First-principles data

| crystal | symmetry | system | functional | remark | result |
|---|---|---|---|---|---|
| Ta5S8 | - | Mo-on-Ta substitution (site 1 of 3) in a sheet, 1 in 10 | vdW-DF-cx | doubtful: it includes the strain energy of another functional's geometry | substitution energy E_sub 0.6 eV |
| CuInSn | R-3m | (11-20) surface, 4.5 Å film | r2SCAN+SOC | doubtful | average DOS within approximately ±0.2 eV of the Fermi level 0.407 states/eV per atom |